Computed values

When the (010) surface of VMoAs4 (Cm) (8.2 Å film) is calculated with BEEF-vdW (remark: doubtful: it includes the strain energy of another functional's geometry), the E_surf is 1.38 J/m2.
When intermetallic Sr2PdAl(11-20) (R3m, rhombohedral) (8.7 Å film) is calculated with PET-OMat-S (machine-learned potential), the E_surf is 0.52 J/m2.
When the (110) surface of Sc5PdGa4 (P4/mmm) (9.4 Å film) is calculated with r2SCAN, the E_surf is 1.29 J/m2.
We ran r2SCAN on PtSbSe(001) (P2_13, cubic) (9.5 Å film) (remark: doubtful: it includes the strain energy of another functional's geometry) and found that its E_surf is 0.41 J/m2.